crystal & space group & method & remark & enthalpy of mixing ΔH$_{mix}$ from the P2/m end members SrBa$_2$PbTe$_4$ and SrCd$_2$PbTe$_4$ [meV per atom] \\
\hline
Pb$_2$Cd$_3$BaSr$_2$Te$_8$ & #12 & r2SCAN+rVV10 & doubtful: it includes the strain energy of another functional's geometry & 44.49 \\